DFT results

triclinic Ca2Y2O5 (P-1, no. 2) by r²SCAN -> density 4.06 g/cc, cohesive energy per atom 6.43 eV per atom
Li9MnF10 (Cmmm) by HSE -> density 2.77 g/cc, energy relative to the most stable decomposition products 48 meV/atom
orthorhombic AuAl (Pnma, no. 62) by r²SCAN -> density 10.77 g/cc, energy relative to the most stable decomposition products 5 meV/atom, cohesive energy per atom 3.91 eV per atom, density of states at the Fermi level 0.23 per eV per atom; vs experimental value: AuAl (monoclinic B31, P21/m): density = 10.7 g/cm³
rhombohedral FeInO3 (R3m, no. 160) by r2SCAN+U -> density 6.14 g/cc
tetragonal Ti2Zn5Sn (P4/mmm, no. 123) by r²SCAN -> density 7.23 g/cc, cohesive energy per atom 2.75 eV per atom, density of states at the Fermi level 0.396 per eV per atom
CrSnSeO4 (P1) by r2SCAN+U+rVV10 -> density 5.53 g/cc, energy relative to the most stable decomposition products 49 meV/atom
tetragonal Cu2InGaSe4 (I-4, no. 82) by r²SCAN -> density 5.62 g/cc, energy relative to the most stable decomposition products 4 meV/atom, cohesive energy per atom 3.46 eV per atom
tetragonal SrCuSb2O5 (P4/mbm, no. 127) by r²SCAN -> density 6.52 g/cc, energy relative to the most stable decomposition products 306 meV/atom, cohesive energy per atom 4.29 eV per atom, density of states at the Fermi level 0.16 per eV per atom
Na2WTcO6 (P21/c) by r2SCAN+U -> density 6.28 g/cc
rhombohedral LiO2 (lithium superoxide) (R-3m, no. 166) by r2SCAN+rVV10 -> density 2.43 g/cc, energy relative to the most stable decomposition products 32 meV/atom, cohesive energy per atom 3.45 eV per atom, density of states at the Fermi level 0.26 per eV per atom
orthorhombic SrSn2Se5 (Cmcm, no. 63) by r²SCAN -> density 5.56 g/cc, energy relative to the most stable decomposition products 80 meV/atom, cohesive energy per atom 3.45 eV per atom
orthorhombic Zn2InN (Pmc21, no. 26) by r²SCAN -> density 7.04 g/cc, energy relative to the most stable decomposition products 51 meV/atom, cohesive energy per atom 2.53 eV per atom, density of states at the Fermi level 0.16 per eV per atom